According to r²SCAN, monoclinic Li₃Pr₂(BO₃)₃ (space group P2₁/c) has a shear elastic modulus of 44 GPa and a Young's modulus of 115 GPa.
At the r²SCAN level, interstitial C in YNi4As2 (space group P42/mnm) shows a binding energy of an extra carbon atom to the host lattice of -2.11 eV, a ΔV on adding one C atom of 10.4 Å³ and a change in the cell's net magnetic moment due to a single carbon interstitial of 0.00 μ_B.
At the HSE06 level, tetragonal BaB₂S (space group P4/nmm) shows a calculated Eg^dir of 0.92 eV.
According to RPBE, the (110) surface of YbNi4Si (space group Cmmm) (remark: on the YbNi side of (110), nearest to Ni) has a dissociative adsorption barrier of gas-phase N₂ (RPBE) of 1.00 eV, a RPBE energy barrier for N₂ dissociation from the molecularly adsorbed state of 1.90 eV, a transition-state energy ETS for dissociative adsorption of N₂ with the RPBE functional of 1 eV and a RPBE energy of N₂ fragments coadsorbed on neighboring sites of 0.60 eV.
At the HSE06 level, CsYTa2O7 (space group Pmc21) shows an E_form of -3.05 eV atom⁻¹.
At the r²SCAN+rVV10 level, triclinic TlTaF₈(100) surface (space group P1̄) shows an E_vac − E_VBM (semilocal DFT) of 10.60 eV and a χ (semilocal DFT) of 6.67 eV.
At the r²SCAN+rVV10 level, monoclinic CsSc₃S₅ (space group P2₁/m) shows an E_form of -2.17 eV atom⁻¹.
According to r²SCAN, KGd(CO3)2 (space group Pmc21) has a shear elastic modulus of 30 GPa and a Young's modulus of 77 GPa.
At the r²SCAN+U+rVV10 level, CaC2-type BaO₂ shows a net spin moment of 0.00 μ_B/atom.
According to r²SCAN, trigonal CuAlTe₂ (space group P3̄m1) has an E_form of -0.31 eV atom⁻¹.
According to r²SCAN, orthorhombic TaNi₂Ru(001) surface (space group Cmcm) has an E_surf of 2.57 J/m².
At the r²SCAN level, trigonal HgW₂Se₂S₂ (space group P3̄m1) shows a bulk modulus of 38 GPa.
According to r²SCAN, tetragonal HfNi₁₄Al (space group P4/mmm) has a cell volume per atom of 11.2 Å³ per atom.
According to r²SCAN+rVV10, Ag in an interstitial position in monoclinic Mg₁₄SnTe₁₆ (space group Cm) has a binding energy of an extra silver atom to the host lattice of 0.33 eV, a ΔV on adding one Ag atom of 31.9 Å³ and a change in the cell's net magnetic moment due to a single silver interstitial of 1 μ_B.
At the r²SCAN level, TiGe (space group P213) shows an E_form of -0.47 eV atom⁻¹.
According to r²SCAN+rVV10, triclinic Tl₄HfS₄ (space group P1̄) has a bulk modulus of 28 GPa.
According to HSE06, hexagonal SrAs₂O₆ (space group P6₃/mcm) has an E_form of -1.82 eV atom⁻¹.
According to r²SCAN, monoclinic Hg₈VMo₇O₃₂ (space group P2) has a cell volume per atom of 13.7 Å³ per atom.
At the HSE06 level, orthorhombic CaGe₂O₅ (space group Pbca) shows a calculated bandgap energy of 5.14 eV.
At the r²SCAN+rVV10 level, orthorhombic NaGeB₃ (space group Amm2) shows an E_form of -0.14 eV atom⁻¹.
At the HSE06 level, tetragonal Nd₄Si₂O₇Te₂S (space group I4₁/amd) (remark: 4f levels left out) shows a calculated Eg^dir of 3.15 eV.
According to r²SCAN0, monoclinic AgBiF₄ (space group Cm) (non-spin-polarized) has a calculated Eg^dir of 5.37 eV and a crystallographic density Dx of 7.13 g cm⁻³.
At the r²SCAN level, cubic Li₂RhZn (space group F4̄3m) shows an E_form of -0.29 eV atom⁻¹.
According to r²SCAN, orthorhombic Ca₂NiO₄ (space group Cmce) has a crystallographic density Dx of 4.28 g cm⁻³, an energy relative to competing phases of 33 meV/atom and an E_coh of 5.15 eV atom⁻¹.
At the r²SCAN level, orthorhombic Co₅Pt₄ (space group Cmcm) shows a crystallographic density Dx of 15.17 g cm⁻³, an energy relative to competing phases of 61 meV/atom, an E_coh of 5.22 eV atom⁻¹ and a DOS at EF of 0.62 per eV per atom.
At the PBEsol level, tetragonal YRhAsO (space group P4/nmm) shows a crystallographic density Dx of 7.42 g cm⁻³ and a DOS at EF of 0.45 per eV per atom.
At the r²SCAN level, orthorhombic Co₂NbAl (space group Cmcm) shows an E_form of -0.35 eV atom⁻¹.
At the r²SCAN level, tetragonal NiAl₂O (space group P4̄m2) shows a largest local moment of 0.08 μ_B, a Js of 0.01 T, a magnitude of the spin polarization at the Fermi level of 26 % and an energy of the lowest non-ferromagnetic order relative to the ferromagnetic state of 4.8 meV per magnetic atom.
According to r²SCAN+rVV10, Fe8SnSe18 (space group P-1) has a net spin moment of 0.00 μ_B/atom.
According to r²SCAN, monoclinic BaSi₄O₉(100) surface (space group C2/m) has an ionisation energy of 5.08 eV.
At the HSE06 level, Zn2Mo3O8 (space group P63mc) (no spin) shows an E_form of -1.84 eV atom⁻¹.
At the r²SCAN level, trigonal Ca₃TaSi₂B₃O₁₄ (space group P321) shows a crystallographic density Dx of 4.26 g cm⁻³, an energy relative to competing phases of 70 meV/atom and an E_coh of 6.58 eV atom⁻¹.